First-principles data

At the transition-state theory on PBEsol with r2SCAN+rVV10's prefactor level, a single O atom adsorbed on Pt(100) (remark: the same calculation in r2SCAN+rVV10 missed its lab check on barriers) shows a rate per path of hopping in the easiest direction (25 °C) of 1.1e+08 s⁻¹, a rate per path of hopping in the easiest direction (100 °C) of 9.7e+08 s⁻¹, a rate per path of hopping in the easiest direction (250 °C) of 1.2e+10 s⁻¹ and a rate per path of hopping in the easiest direction (400 °C) of 4.7e+10 s⁻¹.
At the transition-state theory on rev-vdW-DF2 with r2SCAN+rVV10's prefactor level, a single Mo adatom on monolayer 1T-ZrS2 (remark: the same calculation in r2SCAN+rVV10 missed its lab check on barriers; assumes that the spin changes freely along the path) shows a rate per path of hopping in the easiest direction (25 °C) of 4.8e-14 s⁻¹, a rate per path of hopping in the easiest direction (100 °C) of 8.4e-09 s⁻¹, a rate per path of hopping in the easiest direction (250 °C) of 0.0080 s⁻¹ and a rate per path of hopping in the easiest direction (400 °C) of 17 s⁻¹.
At the transition-state theory on HSE06//r2SCAN+rVV10 level, a single Pb adatom on monolayer MoSe$_{2}$ (remark: the same calculation in r2SCAN+rVV10 missed its lab check on barriers; the prefactor is assumed, and may be tenfold off) shows a rate per path of hopping in the easiest direction (25 °C) of 1.9e+10 s⁻¹, a rate per path of hopping in the easiest direction (100 °C) of 7.6e+10 s⁻¹ and a rate per path of hopping in the easiest direction (250 °C) of 4e+11 s⁻¹.
According to transition-state theory on RPBE with PBEsol's prefactor, a single adatom of Mo on Cu(111) with one quarter of its top-layer sites taken by Co (remark: not checked against measurements; functionals disagree on its spin; the added element's arrangement is assumed) has a rate per path of hopping in the easiest direction (25 °C) of 0.62 s⁻¹, a rate per path of hopping in the easiest direction (100 °C) of 220 s⁻¹, a rate per path of hopping in the easiest direction (250 °C) of 190000 s⁻¹ and a rate per path of hopping in the easiest direction (400 °C) of 7.7e+06 s⁻¹.
At the transition-state theory on PBEsol level, a single Zr adatom on Zn(0001) (remark: the same calculation in r2SCAN+rVV10 missed its lab check on barriers; the prefactor is assumed, and may be tenfold off) shows a rate per path of hopping in the easiest direction (25 °C) of 0.00028 s⁻¹, a rate per path of hopping in the easiest direction (100 °C) of 0.68 s⁻¹, a rate per path of hopping in the easiest direction (250 °C) of 5300 s⁻¹ and a rate per path of hopping in the easiest direction (400 °C) of 810000 s⁻¹.
According to transition-state theory on rev-vdW-DF2 with r2SCAN+rVV10's prefactor, one adsorbed O atom on the bare (100) surface of TaC (remark: the same calculation in r2SCAN+rVV10 missed its lab check on barriers) has a rate per path of hopping in the easiest direction (25 °C) of 6.6e-08 s⁻¹, a rate per path of hopping in the easiest direction (100 °C) of 0.00064 s⁻¹, a rate per path of hopping in the easiest direction (250 °C) of 23 s⁻¹ and a rate per path of hopping in the easiest direction (400 °C) of 7800 s⁻¹.
At the transition-state theory on r2SCAN+rVV10 level, a single Os atom adsorbed on Ir(100) (remark: this method missed its lab check on barriers) shows a rate per path of hopping in the easiest direction (25 °C) of 1.5e-12 s⁻¹, a rate per path of hopping in the easiest direction (100 °C) of 1.1e-07 s⁻¹, a rate per path of hopping in the easiest direction (250 °C) of 0.037 s⁻¹ and a rate per path of hopping in the easiest direction (400 °C) of 43 s⁻¹.
According to transition-state theory on rev-vdW-DF2, a single Na adatom on bare tetragonal W2N(001), of the β-Mo2N type (remark: the same calculation in r2SCAN+rVV10 missed its lab check on barriers; the surface is metastable, as it has a lower form) has a rate per path of hopping in the easiest direction (25 °C) of 9.9e+09 s⁻¹, a rate per path of hopping in the easiest direction (100 °C) of 2.9e+10 s⁻¹ and a rate per path of hopping in the easiest direction (250 °C) of 1e+11 s⁻¹.